First-principles data

1. AgAl₅Se₈ in P4̄2m, at T = 600 K: r2SCAN+rVV10 lattice thermal conductivity (kL) 1.3 W m-1 K-1, κL (isotopically pure) 1.3 W m-1 K-1, lattice thermal conductivity κL for 100 nm grains 1.1 W m-1 K-1, lattice thermal diffusivity (D_lat) 0.78 mm²/s, CV per unit volume 1.65 MJ/(m³ K), anharmonic phonon line width in % of frequency (heat-capacity-weighted average) 3.9
2. PtGaO4 in I41md, at 600 K: r2SCAN a-axis phonon thermal conductivity κph 9.4 W m-1 K-1, lattice thermal conductivity along the b axis 9.4 W m-1 K-1, lattice thermal conductivity along the c axis 11 W m-1 K-1
3. CsHoSiS₄ in P2₁2₁2₁, at T = 300 K: r2SCAN+rVV10 lattice thermal conductivity (kL) 1.0 W m-1 K-1, κL (isotopically pure) 1.0 W m-1 K-1, lattice thermal conductivity κL for 100 nm grains 0.86 W m-1 K-1, lattice thermal diffusivity (D_lat) 0.74 mm²/s, CV per unit volume 1.40 MJ/(m³ K), anharmonic phonon line width in % of frequency (heat-capacity-weighted average) 2.1
4. LaInS₃ in Pnma, at T = 300 K: r2SCAN lattice thermal conductivity (kL) 1.7 W m-1 K-1, κL (isotopically pure) 1.7 W m-1 K-1, lattice thermal conductivity κL for 100 nm grains 1.4 W m-1 K-1, lattice thermal diffusivity (D_lat) 0.99 mm²/s, CV per unit volume 1.74 MJ/(m³ K), anharmonic phonon line width in % of frequency (heat-capacity-weighted average) 3.3
5. Ba₅Ti₂N₆ in P1̄, at T = 600 K: r2SCAN a-axis phonon thermal conductivity κph 0.77 W m-1 K-1, lattice thermal conductivity along the b axis 0.93 W m-1 K-1, lattice thermal conductivity along the c axis 0.97 W m-1 K-1
6. Ca₂Sn₃O₈ in P6₃mc, at T = 300 K: r2SCAN a-axis phonon thermal conductivity κph 7.5 W m-1 K-1, lattice thermal conductivity along the b axis 7.5 W m-1 K-1, lattice thermal conductivity along the c axis 4.4 W m-1 K-1
7. Mn₂In₂O₇ in Fd3̄m, at T = 300 K: r2SCAN+U lattice thermal conductivity (kL) 3.4 W m-1 K-1, κL (isotopically pure) 3.4 W m-1 K-1, lattice thermal conductivity κL for 100 nm grains 2.7 W m-1 K-1, lattice thermal diffusivity (D_lat) 1.2 mm²/s, CV per unit volume 2.95 MJ/(m³ K), anharmonic phonon line width in % of frequency (heat-capacity-weighted average) 4.3
8. ZnMnSn₂O₆ in R3, at T = 300 K: r2SCAN+U a-axis phonon thermal conductivity κph 6.8 W m-1 K-1, lattice thermal conductivity along the b axis 6.8 W m-1 K-1, lattice thermal conductivity along the c axis 5.0 W m-1 K-1
9. Mg₂Te₂O₇ in Cm, at T = 300 K: r2SCAN lattice thermal conductivity (kL) 3.5 W m-1 K-1, κL (isotopically pure) 3.5 W m-1 K-1, lattice thermal conductivity κL for 100 nm grains 2.7 W m-1 K-1, lattice thermal diffusivity (D_lat) 1.5 mm²/s, CV per unit volume 2.33 MJ/(m³ K), anharmonic phonon line width in % of frequency (heat-capacity-weighted average) 2.8
10. podlesnoite (BaCa₂(CO₃)₂F₂), at T = 300 K: r2SCAN a-axis phonon thermal conductivity κph 2.0 W m-1 K-1, lattice thermal conductivity along the b axis 1.8 W m-1 K-1, lattice thermal conductivity along the c axis 2.2 W m-1 K-1
11. CaCuGe2O6 in P21/c, at 300 K: r2SCAN a-axis phonon thermal conductivity κph 3.3 W m-1 K-1, lattice thermal conductivity along the b axis 3.1 W m-1 K-1, lattice thermal conductivity along the c axis 4.2 W m-1 K-1
12. P2Se in P21/m, at 300 K: r2SCAN+rVV10 lattice thermal conductivity (kL) 8.8 W m-1 K-1, κL (isotopically pure) 9.1 W m-1 K-1, lattice thermal conductivity κL for 100 nm grains 5.8 W m-1 K-1, lattice thermal diffusivity (D_lat) 5.1 mm²/s, CV per unit volume 1.72 MJ/(m³ K), anharmonic phonon line width in % of frequency (heat-capacity-weighted average) 0.87
13. ordered Cd₀.₅Zn₀.₅Se in I4̄2d, at T = 300 K: r2SCAN+rVV10 lattice thermal conductivity (kL) 5.6 W m-1 K-1, κL (isotopically pure) 5.7 W m-1 K-1, lattice thermal conductivity κL for 100 nm grains 2.6 W m-1 K-1, lattice thermal diffusivity (D_lat) 3.6 mm²/s, CV per unit volume 1.57 MJ/(m³ K), anharmonic phonon line width in % of frequency (heat-capacity-weighted average) 1.9
14. Cu₈O₇ in Cm, at T = 300 K: r2SCAN a-axis phonon thermal conductivity κph 7.7 W m-1 K-1, lattice thermal conductivity along the b axis 12 W m-1 K-1, lattice thermal conductivity along the c axis 7.0 W m-1 K-1
15. ZrSeS in P3m1, at T = 600 K: r2SCAN+rVV10 lattice thermal conductivity (kL) 4.4 W m-1 K-1, κL (isotopically pure) 4.4 W m-1 K-1, lattice thermal conductivity κL for 100 nm grains 3.0 W m-1 K-1, lattice thermal diffusivity (D_lat) 2.6 mm²/s, CV per unit volume 1.68 MJ/(m³ K), anharmonic phonon line width in % of frequency (heat-capacity-weighted average) 5.4
16. Ba2LuRuO6 in Fm-3m, at 600 K: r2SCAN lattice thermal conductivity (kL) 3.6 W m-1 K-1, κL (isotopically pure) 3.6 W m-1 K-1, lattice thermal conductivity κL for 100 nm grains 2.9 W m-1 K-1, lattice thermal diffusivity (D_lat) 1.3 mm²/s, CV per unit volume 2.76 MJ/(m³ K), anharmonic phonon line width in % of frequency (heat-capacity-weighted average) 3.8
17. Cd2As3I in C2/c, at 300 K: r2SCAN+rVV10 a-axis phonon thermal conductivity κph 1.7 W m-1 K-1, lattice thermal conductivity along the b axis 1.6 W m-1 K-1, lattice thermal conductivity along the c axis 1.6 W m-1 K-1
18. SrAc2H4S2 in I4/mmm, at 600 K: r2SCAN a-axis phonon thermal conductivity κph 4.0 W m-1 K-1, lattice thermal conductivity along the b axis 4.0 W m-1 K-1, lattice thermal conductivity along the c axis 2.2 W m-1 K-1
19. ordered PtSe₀.₂₅S₀.₇₅ in P4̄m2, at T = 300 K: r2SCAN lattice thermal conductivity (kL) 45 W m-1 K-1, κL (isotopically pure) 46 W m-1 K-1, lattice thermal conductivity κL for 100 nm grains 17 W m-1 K-1, lattice thermal diffusivity (D_lat) 24 mm²/s, CV per unit volume 1.89 MJ/(m³ K), anharmonic phonon line width in % of frequency (heat-capacity-weighted average) 0.27
20. Tl₂Nb₆VCl₁₈ in R3̄, at T = 600 K: r2SCAN+U lattice thermal conductivity (kL) 0.31 W m-1 K-1, κL (isotopically pure) 0.31 W m-1 K-1, lattice thermal conductivity κL for 100 nm grains 0.30 W m-1 K-1, lattice thermal diffusivity (D_lat) 0.17 mm²/s, CV per unit volume 1.77 MJ/(m³ K), anharmonic phonon line width in % of frequency (heat-capacity-weighted average) 7.3
21. AgRhSnS₄ in Imma, at T = 300 K: r2SCAN lattice thermal conductivity (kL) 4.5 W m-1 K-1, κL (isotopically pure) 4.5 W m-1 K-1, lattice thermal conductivity κL for 100 nm grains 2.6 W m-1 K-1, lattice thermal diffusivity (D_lat) 2.4 mm²/s, CV per unit volume 1.83 MJ/(m³ K), anharmonic phonon line width in % of frequency (heat-capacity-weighted average) 1.4
22. Tl₃Ca₂USe₆ in C2/m, at T = 300 K: r2SCAN+rVV10 lattice thermal conductivity (kL) 0.90 W m-1 K-1, κL (isotopically pure) 0.90 W m-1 K-1, lattice thermal conductivity κL for 100 nm grains 0.65 W m-1 K-1, lattice thermal diffusivity (D_lat) 0.65 mm²/s, CV per unit volume 1.39 MJ/(m³ K), anharmonic phonon line width in % of frequency (heat-capacity-weighted average) 3.5
23. Cu2NiMn3O8 in R-3m, at 300 K: r2SCAN+U a-axis phonon thermal conductivity κph 4.8 W m-1 K-1, lattice thermal conductivity along the b axis 4.8 W m-1 K-1, lattice thermal conductivity along the c axis 6.3 W m-1 K-1
24. LiAlAs2O7 in C2, at 600 K: r2SCAN lattice thermal conductivity (kL) 2.7 W m-1 K-1, κL (isotopically pure) 2.7 W m-1 K-1, lattice thermal conductivity κL for 100 nm grains 2.4 W m-1 K-1, lattice thermal diffusivity (D_lat) 0.79 mm²/s, CV per unit volume 3.41 MJ/(m³ K), anharmonic phonon line width in % of frequency (heat-capacity-weighted average) 6.1
25. SrNi₂TeO₆ in R3, at T = 300 K: r2SCAN+U lattice thermal conductivity (kL) 4.7 W m-1 K-1, κL (isotopically pure) 4.7 W m-1 K-1, lattice thermal conductivity κL for 100 nm grains 2.8 W m-1 K-1, lattice thermal diffusivity (D_lat) 1.8 mm²/s, CV per unit volume 2.68 MJ/(m³ K), anharmonic phonon line width in % of frequency (heat-capacity-weighted average) 2.3
26. AgFe(CO3)2 in R-3, at 600 K: r2SCAN+U a-axis phonon thermal conductivity κph 2.2 W m-1 K-1, lattice thermal conductivity along the b axis 2.2 W m-1 K-1, lattice thermal conductivity along the c axis 0.96 W m-1 K-1
27. olivine LiFePO₄, at T = 300 K: r2SCAN+U a-axis phonon thermal conductivity κph 2.4 W m-1 K-1, lattice thermal conductivity along the b axis 4.1 W m-1 K-1, lattice thermal conductivity along the c axis 3.2 W m-1 K-1
28. MnH₂P₂O₇ in C2/c, at T = 300 K: r2SCAN+U a-axis phonon thermal conductivity κph 3.2 W m-1 K-1, lattice thermal conductivity along the b axis 2.7 W m-1 K-1, lattice thermal conductivity along the c axis 2.5 W m-1 K-1
29. GaRuO₄ in P2₁/c, at T = 300 K: r2SCAN a-axis phonon thermal conductivity κph 17 W m-1 K-1, lattice thermal conductivity along the b axis 15 W m-1 K-1, lattice thermal conductivity along the c axis 17 W m-1 K-1
30. Ru2SbAs3 in Pm, at 600 K: r2SCAN lattice thermal conductivity (kL) 10 W m-1 K-1, κL (isotopically pure) 11 W m-1 K-1, lattice thermal conductivity κL for 100 nm grains 7.5 W m-1 K-1, lattice thermal diffusivity (D_lat) 4.6 mm²/s, CV per unit volume 2.25 MJ/(m³ K), anharmonic phonon line width in % of frequency (heat-capacity-weighted average) 0.73
31. rhombohedral EuOF, at T = 600 K: r2SCAN a-axis phonon thermal conductivity κph 4.5 W m-1 K-1, lattice thermal conductivity along the b axis 4.5 W m-1 K-1, lattice thermal conductivity along the c axis 3.1 W m-1 K-1
32. K2NiF4-type Sr₂MnO₄, at T = 300 K: r2SCAN+U a-axis phonon thermal conductivity κph 12 W m-1 K-1, lattice thermal conductivity along the b axis 12 W m-1 K-1, lattice thermal conductivity along the c axis 7.7 W m-1 K-1